DFT results

crystal & method & remark & electronic reaction energy ΔE$_r$ [eV] & reaction Gibbs energy at 200 °C with all gaseous species at partial pressures of 1 bar [eV] & reaction Gibbs energy at 300 °C with all gaseous species at partial pressures of 1 bar [eV] & reaction Gibbs energy at 400 °C with all gaseous species at partial pressures of 1 bar [eV] \\
\hline
reaction Mo((CH3)3CN)2(N(CH3)2)2(g) → Mo(s) + 2 CH3C(CH2)CH3(g) + 2 CH3NCH2(g) + 2 H2(g) + N2(g) & RPBE//rev-vdW-DF2 & this method missed its lab check, putting depositions too far uphill & 2.61 & -2.39 & -3.27 & -4.16 \\